First-principles data

RuRh (space group P-3m1), (0001) surface, 17.1 Å film
functional: HISS
computed band gap: 0.00 eV

Cu$_2$SiTe$_3$ (space group Imm2, #44), (100) slab, 6.3 Å film
functional: HSE06 hybrid DFT
computed band gap: 0.00 eV